- NaCl-type zirconium monoboride, with the lattice vectors of ZrC: PW91 electronic DOS in a window of about ±0.2 eV centered on the Fermi energy 0.529 states/eV per atom, average v_F 6.817 10⁵ m/s
- HfNiSi₂ (hafnium nickel silicide) (No. 123): DFT (PBEsol) electronic DOS in a window of about ±0.2 eV centered on the Fermi energy 0.458 states/eV per atom, average v_F 5.174 10⁵ m/s
- LaPt5 (P6/mmm), +3% biaxial strain in the (0001) plane, other dimensions held: PW91 (remark: doubtful) electronic DOS in a window of about ±0.2 eV centered on the Fermi energy 0.676 states/eV per atom
- WMo (Imma), started as Imma: r2SCAN+SOC electronic DOS in a window of about ±0.2 eV centered on the Fermi energy 0.459 states/eV per atom, average v_F 7.679 10⁵ m/s
- Ta₃Ge (tantalum germanide) (No. 223), with the lattice vectors of V₃Ge: DFT (PBE) electronic DOS in a window of about ±0.2 eV centered on the Fermi energy 0.910 states/eV per atom
- PbSi₃C₂Ge₂ (No. 156): r2SCAN+rVV10 electronic DOS in a window of about ±0.2 eV centered on the Fermi energy 0.164 states/eV per atom
- Ti₄Al₂CN (No. 164), uniaxial strain ∥ [1-100]: -1.5%: DFT (PBEsol) electronic DOS in a window of about ±0.2 eV centered on the Fermi energy 0.448 states/eV per atom, elastic strain energy 2.675 meV/atom, uniaxial stress (tension positive) -4.310 GPa
- Si₇C (No. 156): DFT (PBEsol) electronic DOS in a window of about ±0.2 eV centered on the Fermi energy 0.107 states/eV per atom
- ordered MoS₁.₅Se₀.₅ (No. 156): DFT-LDA electronic DOS in a window of about ±0.2 eV centered on the Fermi energy 0.373 states/eV per atom
- LiMg intermetallic (No. 187): PBE+D3(BJ) electronic DOS in a window of about ±0.2 eV centered on the Fermi energy 0.436 states/eV per atom, average v_F 9.021 10⁵ m/s
- alpha-elemental gallium, -2.4% equibiaxial strain in (001): RPBE+D3 electronic DOS in a window of about ±0.2 eV centered on the Fermi energy 0.215 states/eV per atom, elastic strain energy 8.885 meV/atom, mean in-plane stress σ_∥ (positive = tensile) -2.811 GPa
- Hf₂InC (hafnium indium carbide) (No. 194), with the lattice vectors of Nb₂InC: PW91 electronic DOS in a window of about ±0.2 eV centered on the Fermi energy 0.259 states/eV per atom
- Sc₂Al₂C₂Ge (No. 160): DFT-LDA electronic DOS in a window of about ±0.2 eV centered on the Fermi energy 0.529 states/eV per atom
- Sr2ZrNbO6 (P4/mmm): LAK electronic DOS in a window of about ±0.2 eV centered on the Fermi energy 0.236 states/eV per atom
- AgInHf₂O₆ (silver indium hafnium oxide) (No. 123): DFT-LDA (remark: doubtful) electronic DOS in a window of about ±0.2 eV centered on the Fermi energy 0.199 states/eV per atom
- Co₅Pd intermetallic (No. 155), -3% axial strain along [1-100] at fixed cross-section: BLYP electronic DOS in a window of about ±0.2 eV centered on the Fermi energy 0.867 states/eV per atom, spin polarization ratio near the Fermi energy -67.93 %, largest single-site spin moment (m_max) 1.649 μ_B
- ScAuGe (scandium gold germanide) (No. 186), +1% equibiaxial strain in (11-20): SCAN (remark: doubtful: the average over energy may be far from the value at the Fermi level itself, and can even change the other way) electronic DOS in a window of about ±0.2 eV centered on the Fermi energy 0.350 states/eV per atom
- NbWO₄ (niobium tungsten oxide) (No. 119): DFT (PBE) electronic DOS in a window of about ±0.2 eV centered on the Fermi energy 0.247 states/eV per atom
- AgGa₄ intermetallic (No. 187), with the lattice vectors of AgAl₄: DFT (PBEsol) electronic DOS in a window of about ±0.2 eV centered on the Fermi energy 0.334 states/eV per atom
- Ni3Ag3Sn2 (P-4m2): PBEsol+SOC electronic DOS in a window of about ±0.2 eV centered on the Fermi energy 0.548 states/eV per atom
- TiSi (Cmmm): WC electronic DOS in a window of about ±0.2 eV centered on the Fermi energy 0.562 states/eV per atom, average v_F 4.621 10⁵ m/s
- CuSn₃O₄ (copper tin oxide) (No. 99), under an applied pressure of 6 GPa: rev-vdW-DF2 electronic DOS in a window of about ±0.2 eV centered on the Fermi energy 0.215 states/eV per atom
- TaMoCSn (No. 25), with the lattice vectors of GeMoCSn: DFT-LDA electronic DOS in a window of about ±0.2 eV centered on the Fermi energy 0.891 states/eV per atom, average v_F 2.939 10⁵ m/s
- PtNiGeSi (Pm), +2.4% biaxial strain in the (001) plane, other dimensions held: DFT (PBE) electronic DOS in a window of about ±0.2 eV centered on the Fermi energy 0.366 states/eV per atom, elastic strain energy 16.94 meV/atom, mean in-plane stress σ_∥ (positive = tensile) 7.380 GPa
- Ba₂SnPbO₆ (barium tin lead oxide) (No. 123), (100) plane strained biaxially by -3%, remaining dimensions unchanged: DFT (PBE) (remark: doubtful) electronic DOS in a window of about ±0.2 eV centered on the Fermi energy 0.010 states/eV per atom
- Pb₂FeNbO₆ (lead iron niobium oxide) (No. 25), with the lattice vectors of Ba₂FeNbO₆: DFT (PBE) electronic DOS in a window of about ±0.2 eV centered on the Fermi energy 0.182 states/eV per atom, spin polarization ratio near the Fermi energy -52.84 %, largest single-site spin moment (m_max) 3.609 μ_B [measured: unstrained PbFe0.5Nb0.5O3 (alloy, rhombohedral perovskite, R3): ordered moment = 2.55 μB (polycrystal, for Fe, 4.2 K, neutron diffraction)]
- fcc elemental tin, uniaxial strain ∥ [111]: +2.4%: DFT (PBEsol) electronic DOS in a window of about ±0.2 eV centered on the Fermi energy 0.530 states/eV per atom, average v_F 14.90 10⁵ m/s
- TiMoN (Imma), +1% uniaxial strain along [010]: DFT (PBE) electronic DOS in a window of about ±0.2 eV centered on the Fermi energy 0.605 states/eV per atom
- InB3N2P2 (P3m1): DFT-LDA electronic DOS in a window of about ±0.2 eV centered on the Fermi energy 0.282 states/eV per atom
- LiCu₄PAs₂ (No. 123), under an applied pressure of 4 GPa: DFT (PBEsol) electronic DOS in a window of about ±0.2 eV centered on the Fermi energy 0.454 states/eV per atom
- ZrTaSe₂Te₂ (No. 10): r2SCAN+SOC electronic DOS in a window of about ±0.2 eV centered on the Fermi energy 0.476 states/eV per atom
- Zn4As2Se (P-6m2): rVV10 electronic DOS in a window of about ±0.2 eV centered on the Fermi energy 0.081 states/eV per atom